## CoPtF6 (space group P-31c)
r2SCAN+U results
electron mass m* in the basal (ab) plane: 4.3 m_0
electron effective mass along c: 1.7 m_0

## monoclinic C17H11MnN5S2 (space group C2/c)
r2SCAN+rVV10 results
electron m* at 5° relative to the c axis: 0.84 m_0
effective mass of electrons along the crystallographic b axis: 3.1 m_0
electron effective mass at 5° from the normal to the bc plane: 5.4 m_0

## monoclinic ZrS2 (zirconium sulfide) (space group P21/m)
r2SCAN meta-GGA results
electron m* at 4° relative to the c axis: 0.22 m_0
electron effective mass at 4° from the normal to the bc plane: 1.4 m_0
effective mass of electrons along the crystallographic b axis: 1.5 m_0

## trigonal Zn4Ta2O9 (zinc tantalum oxide) (space group P-3c1)
r2SCAN meta-GGA results
electron mass m* in the basal (ab) plane: 0.49 m_0
electron effective mass along c: 0.84 m_0

## triclinic C11H8CdClN3S (space group P-1)
r2SCAN+rVV10 results
electron effective mass me* at 21° from a: 3.7 m_0
effective mass of electrons at an angle of 6° to the crystallographic b axis: 11 m_0

## orthorhombic ZnO (zinc oxide) (space group Pbca)
r2SCAN meta-GGA results
electron effective mass along c: 0.21 m_0
effective mass of electrons along the crystallographic b axis: 0.22 m_0
electron effective mass along a: 0.24 m_0
experiment: ZnO (P63mc): electron mass 0.28 m_e (single crystal, in the basal plane, bare mass, magnetic field parallel to c, cyclotron resonance); ZnO (wurtzite, P63mc): electron mass 0.28 m_e (along c, 300 K)

## HoSbO4 (space group P21/c)
r2SCAN meta-GGA results
effective mass of electrons along the crystallographic b axis: 0.45 m_0
electron effective mass in a direction tilted 5 degrees from the perpendicular to the ab plane: 0.52 m_0
electron effective mass me* at 5° from a: 0.59 m_0

## trigonal Sr2Bi2Se5 (strontium bismuth selenide) (space group P-3m1)
r2SCAN+rVV10 results
electron mass m* in the basal (ab) plane: 0.21 m_0
electron effective mass along c: 1.1 m_0

## ferroelectric LiTaO3 (space group R3c)
r2SCAN meta-GGA results
electron mass m* in the basal (ab) plane: 2.0 m_0
electron effective mass along c: 0.87 m_0

## HfTiO4 (space group I-4m2)
r2SCAN meta-GGA results
electron mass m* in the basal (ab) plane: 0.63 m_0
electron effective mass along c: 23 m_0

## monoclinic Rb3LaCe2Se6 (rubidium lanthanum cerium selenide) (space group C2/m)
r2SCAN+rVV10 results
electron effective mass along a: 15 m_0
effective mass of electrons along the crystallographic b axis: 15 m_0

## monoclinic C5H5N3O (space group P21/c)
r2SCAN+rVV10 results
effective mass of electrons along the crystallographic b axis: 1.0 m_0
electron effective mass me* at 3° from a: 1.5 m_0
electron effective mass in a direction tilted 3 degrees from the perpendicular to the ab plane: 2.3 m_0

## tetragonal Ca2InO3F (space group P4/nmm)
r2SCAN meta-GGA results
electron mass m* in the basal (ab) plane: 0.35 m_0
electron effective mass along c: 0.63 m_0

## La2UN4 (space group Pbam)
r2SCAN meta-GGA results
electron effective mass along c: 2.0 m_0
electron effective mass along a: 2.2 m_0
effective mass of electrons along the crystallographic b axis: 12 m_0

## tetragonal CsAgCl2
r2SCAN+rVV10 results
electron mass m* in the basal (ab) plane: 0.35 m_0
electron effective mass along c: 0.41 m_0

## trigonal CsAgPtBr6 (cesium silver platinum bromide) (space group P312)
r2SCAN+rVV10 results
electron mass m* in the basal (ab) plane: 4.8 m_0
electron effective mass along c: 5.2 m_0

## triclinic Li2NpSnBr8 (lithium neptunium tin bromide) (space group P-1)
r2SCAN+rVV10 results
electron effective mass me* at 11° to [1−10]: 14 m_0
electron effective mass me* at 10° to [11−1]: 23 m_0
electron effective mass me* at 12° to [111]: 44 m_0

## triclinic C9H10CoO9 (space group P-1)
r2SCAN+U+rVV10 results
electron effective mass in a direction tilted 9 degrees from the perpendicular to the ab plane: 1.9 m_0
electron effective mass me* at 10° to [110]: 4.0 m_0
electron effective mass me* at 11° to [1−10]: 7.7 m_0

## hexagonal Y2AgAuO4 (yttrium silver gold oxide) (space group P-6m2)
r2SCAN meta-GGA results
electron mass m* in the basal (ab) plane: 1.3 m_0
electron effective mass along c: 0.56 m_0

## triclinic C18H18N4O6 (space group P1)
r2SCAN+rVV10 results
electron effective mass me* at 4° from a: 3.3 m_0
effective mass of electrons at an angle of 4° to the crystallographic b axis: 11 m_0

## monoclinic K2Ba3Cu2Sb2S10 (space group C2/m)
r2SCAN+rVV10 results
effective mass of electrons along the crystallographic b axis: 0.58 m_0
electron effective mass in a direction tilted 5 degrees from the perpendicular to the ab plane: 0.92 m_0
electron effective mass me* at 5° from a: 2.6 m_0

## tetragonal Li3SrCuN2 (lithium strontium copper nitride) (space group I41md)
r2SCAN meta-GGA results
electron mass m* in the basal (ab) plane: 0.24 m_0
electron effective mass along c: 43 m_0

## monoclinic AuAlS2 (gold aluminum sulfide) (space group P2/c)
r2SCAN meta-GGA results
electron effective mass in a direction tilted 18 degrees from the perpendicular to the ab plane: 0.16 m_0
effective mass of electrons along the crystallographic b axis: 0.41 m_0
electron effective mass me* at 18° from a: 0.78 m_0

## trigonal PbAlRuO6 (lead aluminum ruthenium oxide) (space group P-31c)
r2SCAN meta-GGA results
electron mass m* in the basal (ab) plane: 1.8 m_0
electron effective mass along c: 3.5 m_0

## orthorhombic CsGdMnO3 (cesium gadolinium manganese oxide) (space group Cmcm)
r2SCAN+U results
electron effective mass along a: 0.47 m_0
effective mass of electrons along the crystallographic b axis: 0.56 m_0
electron effective mass along c: 0.56 m_0

## trigonal CsFe(SeO4)2 (space group P-3m1)
r2SCAN+U results
electron mass m* in the basal (ab) plane: 2.0 m_0

## orthorhombic Li2SiTe3 (space group Cmc21)
r2SCAN+rVV10 results
electron effective mass along c: 0.47 m_0
electron effective mass along a: 0.53 m_0
effective mass of electrons along the crystallographic b axis: 0.80 m_0

## monoclinic NaCuHfS3 (sodium copper hafnium sulfide) (space group P21/m)
r2SCAN meta-GGA results
effective mass of electrons along the crystallographic b axis: 0.31 m_0
electron effective mass me* at 2° from a: 0.75 m_0
electron effective mass in a direction tilted 2 degrees from the perpendicular to the ab plane: 13 m_0

## monoclinic NaSr2LaS4 (sodium strontium lanthanum sulfide) (space group P2/m)
r2SCAN+rVV10 results
electron effective mass along [101]: 0.37 m_0
effective mass of electrons along the crystallographic b axis: 0.38 m_0
electron effective mass along [10−1]: 3.3 m_0

## monoclinic C10H6F4O4 (space group P21/c)
r2SCAN+rVV10 results
effective mass of electrons along the crystallographic b axis: 5.0 m_0
electron m* at 18° relative to the c axis: 8.5 m_0
electron effective mass at 18° from the normal to the bc plane: 19 m_0

## monoclinic Sr2UAmO6 (strontium uranium americium oxide) (space group P21/c)
r2SCAN+U results
effective mass of electrons along the crystallographic b axis: 4.4 m_0
electron effective mass at 11° from the normal to the bc plane: 5.6 m_0
electron m* at 11° relative to the c axis: 9.7 m_0

## tetragonal FeAl2S4 (iron aluminum sulfide) (space group I-4)
r2SCAN meta-GGA results
electron mass m* in the basal (ab) plane: 12 m_0
electron effective mass along c: 4.1 m_0